Calculated properties

Compound	Symmetry	System	Theory	Remark	M_tot per cell [Bohr magnetons]	Largest local magnetic moment (spin contribution) [Bohr magnetons]
In₂Ga₄PAs₅	P3m1	Pb incorporated on the In sublattice (next to 1 As and 3 P), 1/8 substitution	DFT (LDA)	doubtful	0.337	0.037
VNCl₄	P-1	neutral native N interstitial, 36-atom simulation cell	vdW-DF2	-	3	1.728
ordered AlP₀.₂Sb₀.₈	R3m	Pb incorporated on the Al sublattice (site 1 of 5), 1/20 substitution	AM05	doubtful: the moment doesn't fit the electron count, so bands are partly filled on this k-mesh	0.517	0.066
wurtzstannite Cu₂ZnGeS₄	-	Fe incorporated on the Cu sublattice, 1/8 substitution	DFT-PBEsol	-	3.009	2.509
chalcopyrite-type ZnSnSb₂	-	vanadium incorporated on the Sn sublattice, 1/8 substitution	r²SCAN+D3(BJ)	doubtful: the moment doesn't fit the electron count, so bands are partly filled on this k-mesh	1.75	2.143
TlGeSbBr₆	P312	neutral H interstitial defect, 27-atom simulation cell	DFT-PBEsol	-	1	0.854
ferroelectric LiNbO3	R3c	Ir substituting for Nb, 1 in 8	DFT-PBEsol	-	2	0.865
ScSbO₄	I4₁md	neutral vacant Sb site, 24-atom simulation cell	vdW-DF-cx	-	5	0.858
AlB₄N₅	Imm2	C incorporated on the N sublattice (next to 3 B), 1/25 substitution	DFT-r2SCAN	-	1	0.310
Ba₂OTe	P4/nmm	Sb incorporated on the Te sublattice, 25% Sb doping	DFT-r2SCAN	-	1	0.284
Mn₃AlTe₆	P1	P incorporated on the Te sublattice (next to 5 Mn), 1/18 substitution	HSE03	-	35.03	4.247
cubic Y2O3	Ia-3	V substituting for Y (site 1 of 2), 1 in 16	optB88-vdW	-	2	1.869
ordered Mg₀.₁₂₅Zn₀.₈₇₅S₀.₅Se₀.₅	P3m1	I incorporated on the Se sublattice (site 3 of 4), 25% I doping	DFT-r2SCAN	-	0.959	0.251
MgGaSnN3	Cc	neutral Mg-on-Sn antisite, 36-atom cell	r²SCAN+rVV10	doubtful: the moment doesn't fit the electron count, so bands are partly filled on this k-mesh	1.888	0.581
Na₂CoS₂	Ibam	As incorporated on the S sublattice, 1/12 substitution	HISS	-	17	2.507
FeVO₄	Imma	As incorporated on the O sublattice (next to 1 V), 1/16 substitution	DFT-PBEsol	doubtful: the moment doesn't fit the electron count, so bands are partly filled on this k-mesh	2.615	3.290
ordered Ga₀.₅Al₀.₅Se₀.₈₇₅S₀.₁₂₅	P3m1	neutral Se on the Ga site (site 1 of 4), 48-atom simulation cell	r²SCAN+D3(BJ)	-	1	0.279
Mn₂Ga₂Se₅	-	Si incorporated on the Ga sublattice in a sheet, 25% Si doping	HSEsol	not the ground state	19.65	4.604
cubic spinel ZnGa₂O₄	-	Ni incorporated on the Zn sublattice, 1/4 substitution	DFT-PBEsol	-	2	1.514
beta-MnO₂	-	Cr incorporated on the Mn sublattice, 1/8 substitution	DFT-HSE06	-	1	2.540
β-Gd₂Mo₃O₁₂	P-42₁m	vanadium incorporated on the Mo sublattice (site 1 of 2), 1/6 substitution	SCAN+rVV10	-	27	6.826
Mg₃Nb₆O₁₁	P-3m1	W incorporated on the Mg sublattice (6-fold site), 1/6 substitution	r²SCAN+rVV10	-	2.001	1.044
β-cristobalite SiO₂	I-42d	Nb incorporated on the Si sublattice, 1/16 substitution	HLE17	-	1	0.806
reidite (ZrSiO₄)	-	Li incorporated on the Zr sublattice, 1/8 substitution	DFT-PBEsol	-	3	0.228